DFT results

When MgCd₂AsClI₂ (Pm) is calculated with r2SCAN, the E<sub>form</sub> is -0.9 eV per atom.